Task: estimate the r2SCAN+U shifted to the HSE06 gap result for tetragonal Mn₄Sm₈Ba₅O₂₁ (I4/m, no. 87).
Answer: static refractive index n(0) 2.01, electronic contribution to the dielectric constant 4.06, n at 589 nm 2.06, double refraction at long wavelengths 0.028, optical birefringence at 589 nm 0.032 and V-number 32

Task: estimate the r2SCAN+U shifted to the HSE06 gap result for orthorhombic CoLiRb₂O₄ (Fddd, no. 70).
Answer: static refractive index n(0) 1.90, electronic contribution to the dielectric constant 3.61, n at 589 nm 2.08, double refraction at long wavelengths 0.266, optical birefringence at 589 nm 0.412 and photon energy at which the direct absorption coefficient reaches 1 μm⁻¹ 2.38 eV